Computed values

Zr2SbP [P63/mmc], r2SCAN structure by r²SCAN with spin–orbit coupling -> areal ballistic conductance for transport normal to the (0001) plane 0.149 ×10¹⁵ S/m², areal ballistic conductance for transport normal to the (10-10) plane 0.194 ×10¹⁵ S/m², areal ballistic conductance for transport normal to the (11-20) plane 0.199 ×10¹⁵ S/m², areal ballistic conductance for transport normal to the (10-11) plane 0.194 ×10¹⁵ S/m²
gaseous SnCl2I, name: dichloroiodotin by binary-encounter-Bethe (BEB) theory on Hartree-Fock orbitals with an ωB97M-V threshold (remark: not checked against measurements) -> total electron-impact ionization cross section Q_ion(10 eV) 0.110 Å², total electron-impact ionization cross section Q_ion(12 eV) 0.699 Å², total electron-impact ionization cross section Q_ion(15 eV) 2.89 Å², total electron-impact ionization cross section Q_ion(20 eV) 6.77 Å², total electron-impact ionization cross section Q_ion(30 eV) 11.3 Å², total electron-impact ionization cross section Q_ion(50 eV) 14.4 Å²
beta-trisilicon tetranitride, nearest-neighbor Mg(Si)–V(N) pair, charge -2, spin 1/2, on the N site with 3 Si at a mean 1.73 Å, about Cs symmetry, nucleus: Si with 3 N at 1.78 Å, with the most spin by DD-PBE0 on HSE06 geometries (remark: the isotropic part lacks core polarization) -> Fermi-contact hyperfine coupling a for silicon-29 -846 MHz, anisotropic HF interaction constant b for ²⁹Si (defined by A∥ = a + 2b) -33.1 MHz
alpha-aluminium oxide [R-3c], point defect F(i), defects of charge -1 at 1×10²⁰ cm⁻³, no scattering by free electrons or holes, mean over crystal directions by HSE06 (partly with r²SCAN force constants) + T-matrix and Boltzmann transport (remark: the same calculation in r2SCAN missed its lab check on dopants that give free carriers; the defect's scattering is probably a little low) -> lattice thermal conductivity κL at 300 K with the defect modeled as a massless force-constant perturbation 32.6 W m⁻¹ K⁻¹
non-crystalline In–Ga–Zn oxide with [In]:[Ga]:[Zn] = 1:3:6, Ga atom (bonded to 4 O at 1.82 to 1.91 Å), defect-free, melt-quenched sample 3 by r²SCAN with semicore states (remark: such values missed their lab check; a learned potential made the glass) -> C_Q (e²qQ/h) of ⁷¹Ga 15.6 MHz
Hf adatom defect in free-standing monolayer WSe2 (2H phase) by hybrid DFT (HSE06) (remark: the same atoms are lower as another defect; such sites, shapes and spins missed their lab check) -> nearest-neighbor Hf–Se distance in charge state -1 2.54 Å, vertical distance of Hf above the outermost atomic plane, charge -1 1.66 Å, QB(Hf) at q = -1 0.87 e
gaseous AlMe2(OEt), name: ethoxodimethylaluminium by CCSD(T)//ωB97X-D3(BJ) (remark: not checked against measurements; the ion is at best metastable) -> AEA -0.04 eV, anion VDE 0.74 eV
diamond cubic elemental silicon, nearest-neighbor Sb(Si)–V(Si) pair, charge -2, spin 1/2, about D3d symmetry, nucleus: Si with 4 Si at 2.35 to 2.36 Å, 3.92 Å from the atom with the most spin, mean of 12 alike by DD-PBE0 on HSE06 geometries (remark: probably depends on the cell's size; sensitive to the k-mesh; rough, as it's sensitive to the k-mesh; the isotropic part lacks core polarization) -> Fermi-contact hyperfine coupling a for silicon-29 -7.43 MHz, anisotropic HF interaction constant b for ²⁹Si (defined by A∥ = a + 2b) -0.43 MHz